We ran DFT (PBEsol) on the (112̄0) face of LuSF [#166] (t_film = 3.9 Å) and found that its ionization potential is 6.6 eV. We ran r2SCAN+D3(BJ) on a Ga atom occupying a Cu lattice site (Ga_Cu) in copper nitride (Cu₃N) [#221] (substitution level 1/24) and found that its substitution energy E_sub is 0.4 eV. We ran r2SCAN+SOC on Hg substituting for Au in Au3Ag3Al2 [P-62m] (1 in 9) and found that its substitution energy E_sub is 1.0 eV. We ran HSE06 hybrid DFT on the (110) face of intermetallic Y₂ZnAl [#123] (t_film = 7.5 Å) and found that its electron work function is 3.7 eV. When the (110) face of intermetallic Nb₂Ru₃In [#123] (t_film = 9.0 Å) is calculated with WC, the mean density of states in a window of roughly ±0.2 eV centred on EF is 0.556 states/eV per atom. We ran HISS on intermetallic La₃Ru₂Zn₉ [#12] and found that its mean density of states in a window of roughly ±0.4 eV centred on EF is 0.495 states/eV per atom. We ran HSE06 hybrid DFT on the (112̄0) face of GeSi₃C [#166] (t_film = 5.4 Å) and found that its mean density of states in a window of roughly ±0.2 eV centred on EF is 0.198 states/eV per atom. When magnesium ruthenium arsenide (MgRuAs) [#189] is calculated with r2SCAN+SOC, the computed Eg is 0.0 eV. We ran DFT (PBEsol) on the (11-20) surface of Sc2SnN [R-3m] (6.5 Å film) and found that its surface energy per unit area is 1.6 J m-2. We ran DFT-LDA on the (110) surface of NiAu4Ag [P4/mmm] (8.1 Å film) and found that its electron work function is 5.1 eV. We ran vdW-DF-C09 on the (001) surface of Ag3Cu [P4/nmm] (15.3 Å film) (remark: doubtful: it includes the strain energy of another functional's geometry) and found that its surface energy per unit area is 1.4 J m-2. When the (100) surface of AgSn4Sb5 [I4/mmm] (8.5 Å film) is calculated with r2SCAN meta-GGA, the electron work function is 4.6 eV.